According to r²SCAN, CsAlO2 (caesium aluminate) (No. 227) has a Cs-projected mean phonon frequency of 76 cm⁻¹, an Al-projected mean phonon frequency of 488 cm⁻¹ and an O-projected mean phonon frequency of 417 cm⁻¹.

According to r2SCAN+U, Fe4O5 (No. 63) has a Fe-projected mean phonon frequency of 216 cm⁻¹ and an O-projected mean phonon frequency of 407 cm⁻¹.